First-principles data

According to r2SCAN, PtSSn in Pca2_1, No. 29 (at 300 K) has a grain-interior phonon thermal conductivity parallel to a at 100 nm grain size of 6.5 W/m·K, a grain-interior phonon thermal conductivity parallel to b at 100 nm grain size of 5.2 W/m·K and a c-axis κ_ph within one 100 nm crystallite of 7.7 W/m·K.
At the r2SCAN level, AlNNd2O3 in I4mm, No. 107 (at 600 K) shows a grain-interior phonon thermal conductivity parallel to a at 100 nm grain size of 3.9 W/m·K, a grain-interior phonon thermal conductivity parallel to b at 100 nm grain size of 3.9 W/m·K and a c-axis κ_ph within one 100 nm crystallite of 2.9 W/m·K.
According to r2SCAN, BiGaO6Te in P312, No. 149 (at 600 K) has a grain-interior phonon thermal conductivity parallel to a at 100 nm grain size of 2.6 W/m·K, a grain-interior phonon thermal conductivity parallel to b at 100 nm grain size of 2.6 W/m·K and a c-axis κ_ph within one 100 nm crystallite of 2.1 W/m·K.
According to r2SCAN, scheelite-type AsNdO4 (at 300 K) has a grain-interior phonon thermal conductivity parallel to a at 100 nm grain size of 6.1 W/m·K, a grain-interior phonon thermal conductivity parallel to b at 100 nm grain size of 6.1 W/m·K and a c-axis κ_ph within one 100 nm crystallite of 4.5 W/m·K.
According to r²SCAN+U, B2CoO6Sr2 in C2/m, No. 12 (at 600 K) has a grain-interior phonon thermal conductivity parallel to a at 100 nm grain size of 1.9 W/m·K, a grain-interior phonon thermal conductivity parallel to b at 100 nm grain size of 2.0 W/m·K and a c-axis κ_ph within one 100 nm crystallite of 1.7 W/m·K.
At the r²SCAN+U level, Cr2Ga4O9 in P-3c1, No. 165 (at 300 K) shows a grain-interior phonon thermal conductivity parallel to a at 100 nm grain size of 7.5 W/m·K, a grain-interior phonon thermal conductivity parallel to b at 100 nm grain size of 7.5 W/m·K and a c-axis κ_ph within one 100 nm crystallite of 6.6 W/m·K.
At the r2SCAN level, AlCuSeTe in Cc, No. 9 (at 600 K) shows a grain-interior phonon thermal conductivity parallel to a at 100 nm grain size of 1.7 W/m·K, a grain-interior phonon thermal conductivity parallel to b at 100 nm grain size of 1.6 W/m·K and a c-axis κ_ph within one 100 nm crystallite of 1.8 W/m·K.
At the r²SCAN+U level, Ba2CoF6 in Cmce, No. 64 (at 300 K) shows a grain-interior phonon thermal conductivity parallel to a at 100 nm grain size of 2.2 W/m·K, a grain-interior phonon thermal conductivity parallel to b at 100 nm grain size of 2.0 W/m·K and a c-axis κ_ph within one 100 nm crystallite of 2.0 W/m·K.
At the r²SCAN+U level, V2MoSiO6 in P1 (at 300 K) shows a grain-interior phonon thermal conductivity parallel to a at 100 nm grain size of 7.1 W/m·K, a grain-interior phonon thermal conductivity parallel to b at 100 nm grain size of 7.2 W/m·K and a c-axis κ_ph within one 100 nm crystallite of 8.1 W/m·K.
At the r²SCAN+rVV10 level, ordered MgTe0.8S0.2 in I-4m2, No. 119 (at 300 K) shows a grain-interior phonon thermal conductivity parallel to a at 100 nm grain size of 4.7 W/m·K, a grain-interior phonon thermal conductivity parallel to b at 100 nm grain size of 4.7 W/m·K and a c-axis κ_ph within one 100 nm crystallite of 2.1 W/m·K.
According to r2SCAN, Ag2Zn(CO3)2 in R-3 (at 300 K) has a grain-interior phonon thermal conductivity parallel to a at 100 nm grain size of 1.3 W/m·K, a grain-interior phonon thermal conductivity parallel to b at 100 nm grain size of 1.3 W/m·K and a c-axis κ_ph within one 100 nm crystallite of 0.82 W/m·K.
According to r2SCAN, BaGd2O5Pd in P4/mbm, No. 127 (at 600 K) has a grain-interior phonon thermal conductivity parallel to a at 100 nm grain size of 1.5 W/m·K, a grain-interior phonon thermal conductivity parallel to b at 100 nm grain size of 1.5 W/m·K and a c-axis κ_ph within one 100 nm crystallite of 1.9 W/m·K.
According to r2SCAN, Na5Er4Si4O16F in I-4 (at 300 K) has a grain-interior phonon thermal conductivity parallel to a at 100 nm grain size of 1.5 W/m·K, a grain-interior phonon thermal conductivity parallel to b at 100 nm grain size of 1.5 W/m·K and a c-axis κ_ph within one 100 nm crystallite of 1.9 W/m·K.
At the r2SCAN level, MoN3Sr in P1, No. 1 (at 300 K) shows a grain-interior phonon thermal conductivity parallel to a at 100 nm grain size of 4.7 W/m·K, a grain-interior phonon thermal conductivity parallel to b at 100 nm grain size of 2.9 W/m·K and a c-axis κ_ph within one 100 nm crystallite of 2.8 W/m·K.
At the r2SCAN level, NaO2Pr in I4_1/amd, No. 141 (at 600 K) shows a grain-interior phonon thermal conductivity parallel to a at 100 nm grain size of 2.2 W/m·K, a grain-interior phonon thermal conductivity parallel to b at 100 nm grain size of 2.2 W/m·K and a c-axis κ_ph within one 100 nm crystallite of 2.3 W/m·K.
At the r2SCAN level, Au2BaP4 in Fddd, No. 70 (at 300 K) shows a grain-interior phonon thermal conductivity parallel to a at 100 nm grain size of 3.8 W/m·K, a grain-interior phonon thermal conductivity parallel to b at 100 nm grain size of 3.9 W/m·K and a c-axis κ_ph within one 100 nm crystallite of 0.48 W/m·K.
According to r2SCAN, AuO4P in C2/c, No. 15 (at 600 K) has a grain-interior phonon thermal conductivity parallel to a at 100 nm grain size of 4.9 W/m·K, a grain-interior phonon thermal conductivity parallel to b at 100 nm grain size of 1.8 W/m·K and a c-axis κ_ph within one 100 nm crystallite of 4.2 W/m·K.
According to r2SCAN, Ag5BS4 in Pmmn, No. 59 (at 300 K) has a grain-interior phonon thermal conductivity parallel to a at 100 nm grain size of 0.81 W/m·K, a grain-interior phonon thermal conductivity parallel to b at 100 nm grain size of 0.56 W/m·K and a c-axis κ_ph within one 100 nm crystallite of 0.55 W/m·K.
According to r2SCAN, TiRhSn in Cm (at 300 K) has a grain-interior phonon thermal conductivity parallel to a at 100 nm grain size of 4.9 W/m·K, a grain-interior phonon thermal conductivity parallel to b at 100 nm grain size of 5.8 W/m·K and a c-axis κ_ph within one 100 nm crystallite of 3.7 W/m·K.
According to r2SCAN, LaO3Y in P2_1/m, No. 11 (at 300 K) has a grain-interior phonon thermal conductivity parallel to a at 100 nm grain size of 2.7 W/m·K, a grain-interior phonon thermal conductivity parallel to b at 100 nm grain size of 4.7 W/m·K and a c-axis κ_ph within one 100 nm crystallite of 3.1 W/m·K.
At the r2SCAN level, GeMgO6Te in P-31c, No. 163 (at 300 K) shows a grain-interior phonon thermal conductivity parallel to a at 100 nm grain size of 9.4 W/m·K, a grain-interior phonon thermal conductivity parallel to b at 100 nm grain size of 9.4 W/m·K and a c-axis κ_ph within one 100 nm crystallite of 4.3 W/m·K.
At the r2SCAN level, AgO8W2Y in P2/c, No. 13 (at 300 K) shows a grain-interior phonon thermal conductivity parallel to a at 100 nm grain size of 1.3 W/m·K, a grain-interior phonon thermal conductivity parallel to b at 100 nm grain size of 0.83 W/m·K and a c-axis κ_ph within one 100 nm crystallite of 1.2 W/m·K.
At the r2SCAN level, CaNaO4V in Cmcm, No. 63 (at 300 K) shows a grain-interior phonon thermal conductivity parallel to a at 100 nm grain size of 2.2 W/m·K, a grain-interior phonon thermal conductivity parallel to b at 100 nm grain size of 2.0 W/m·K and a c-axis κ_ph within one 100 nm crystallite of 3.1 W/m·K.
At the r2SCAN level, Ca10O26P6 in P-3, No. 147 (at 300 K) shows a grain-interior phonon thermal conductivity parallel to a at 100 nm grain size of 1.5 W/m·K, a grain-interior phonon thermal conductivity parallel to b at 100 nm grain size of 1.5 W/m·K and a c-axis κ_ph within one 100 nm crystallite of 1.7 W/m·K.
At the r2SCAN level, FSSr in Cmce, No. 64 (at 300 K) shows a grain-interior phonon thermal conductivity parallel to a at 100 nm grain size of 1.9 W/m·K, a grain-interior phonon thermal conductivity parallel to b at 100 nm grain size of 2.9 W/m·K and a c-axis κ_ph within one 100 nm crystallite of 2.9 W/m·K.
At the r2SCAN level, AsCdPSi in I2_12_12_1, No. 24 (at 600 K) shows a grain-interior phonon thermal conductivity parallel to a at 100 nm grain size of 2.0 W/m·K, a grain-interior phonon thermal conductivity parallel to b at 100 nm grain size of 1.9 W/m·K and a c-axis κ_ph within one 100 nm crystallite of 1.6 W/m·K.
At the r²SCAN+rVV10 level, Al2Se3 in Imm2, No. 44 (at 300 K) shows a grain-interior phonon thermal conductivity parallel to a at 100 nm grain size of 10 W/m·K, a grain-interior phonon thermal conductivity parallel to b at 100 nm grain size of 4.4 W/m·K and a c-axis κ_ph within one 100 nm crystallite of 4.1 W/m·K.
At the r2SCAN level, Gd2O5Ti in P2_1/c, No. 14 (at 300 K) shows a grain-interior phonon thermal conductivity parallel to a at 100 nm grain size of 1.7 W/m·K, a grain-interior phonon thermal conductivity parallel to b at 100 nm grain size of 2.5 W/m·K and a c-axis κ_ph within one 100 nm crystallite of 2.0 W/m·K.
At the r²SCAN+U level, BCr3O6 in Pnma, No. 62 (at 600 K) shows a grain-interior phonon thermal conductivity parallel to a at 100 nm grain size of 8.9 W/m·K, a grain-interior phonon thermal conductivity parallel to b at 100 nm grain size of 8.9 W/m·K and a c-axis κ_ph within one 100 nm crystallite of 9.6 W/m·K.
According to r2SCAN, CuS7SiTb3 in P6_3, No. 173 (at 300 K) has a grain-interior phonon thermal conductivity parallel to a at 100 nm grain size of 1.3 W/m·K, a grain-interior phonon thermal conductivity parallel to b at 100 nm grain size of 1.3 W/m·K and a c-axis κ_ph within one 100 nm crystallite of 1.9 W/m·K.
According to r2SCAN, AlMoO7V in Pnma, No. 62 (at 600 K) has a grain-interior phonon thermal conductivity parallel to a at 100 nm grain size of 1.2 W/m·K, a grain-interior phonon thermal conductivity parallel to b at 100 nm grain size of 2.9 W/m·K and a c-axis κ_ph within one 100 nm crystallite of 1.1 W/m·K.
According to r2SCAN, As2CuLa2O2Zn in P-4m2, No. 115 (at 300 K) (remark: metallic, and in good metals electrons carry most of the heat; the lattice part leaves out scattering by electrons, so may be too high) has a grain-interior phonon thermal conductivity parallel to a at 100 nm grain size of 4.8 W/m·K, a grain-interior phonon thermal conductivity parallel to b at 100 nm grain size of 4.8 W/m·K and a c-axis κ_ph within one 100 nm crystallite of 1.1 W/m·K.